At the SOGGA level, the (010) surface of CoNi5Zn6 (space group Cmmm) (11.6 Å film) shows a vacuum work function of 4.72 eV. According to r²SCAN, the (110) surface of Ti₃TaCoAl₅ intermetallic (space group P4mm) (5.9 Å thick layer) (remark: doubtful: the cells may be in different spin or electronic states, so their differences needn't come from the stated change) has a vacuum work function of 4.20 eV. According to GGA-PBEsol, the (101̄0) surface of Zr₂V₃Ru intermetallic (space group P6₃/mmc) (13.6 Å thick layer) has a vacuum work function of 3.69 eV. According to HISS, the (100) surface of BaCu2Sb2 (space group P4/nmm) (6.9 Å film) has a vacuum work function of 4.15 eV. According to GGA-PBEsol, the (0001) surface of RhCu₂ intermetallic (space group P3̄m1) (18.8 Å thick layer) has a vacuum work function of 5.09 eV. At the LDA level, the (101̄1) surface of Ca₄Ga₂Al intermetallic (space group R3̄m) (13.1 Å thick layer) shows a vacuum work function of 3.14 eV. At the HSE level, the (112̄0) NbTi₂SiC₄ surface (space group P3m1) (6.5 Å thick layer) shows a vacuum work function of 3.50 eV. According to GGA-PBEsol, the (110) surface of manganese gallium germanide (Mn₂GaGe) (space group I4mm) (3.8 Å thick layer) (remark: doubtful) has a vacuum work function of 4.68 eV. At the GGA-PBEsol level, the (001) surface of PtAu8 (space group I4/mmm) (6.1 Å film) (remark: doubtful) shows a vacuum work function of 5.34 eV. According to r2SCAN+D3(BJ)-ATM, the (010) surface of barium strontium rhodium oxide (BaSr₂RhO₅) (space group Immm) (5.9 Å thick layer) has a vacuum work function of 3.46 eV. At the r2SCAN+rVV10 level, the (001) surface of La₂PtPd₂ intermetallic (space group Immm) (12.1 Å thick layer) shows a vacuum work function of 2.43 eV. According to r²SCAN, the (0001) tricopper silicide surface (space group P6₃/mmc) (8.1 Å thick layer) (remark: doubtful) has a vacuum work function of 4.81 eV.